Sb10Se3 (R-3m), substitutional Br impurity at the Se site (6-fold site), 1 in 12 / PET-OMAD-S (machine-learned potential) (remark: doubtful: it includes the strain energy of another functional's geometry) / substitution energy: 0.26 eV
monoclinic hafnium molybdate (C2/c), substitutional Bi impurity at the Hf site, 1 in 4 / LDA (remark: doubtful: it includes the strain energy of another functional's geometry) / substitution energy: 9.08 eV